Simulation summary

With ωB97M-V/SMD//B3LYP-D4, we obtain for the aqueous cleavage of the Si-N bond of Si(NH2)3-N(SiH3)2 (a cluster model of silicon nitride) by water (helped by H2SO4) (3 further explicit waters, etchant at 1 mol/L, its parts already together, associative path) (remark: this method missed its lab check) a ΔG‡ of TS4 (Si–N bond scission) measured from the separated reactants at 25 °C of -39.9 kJ/mol.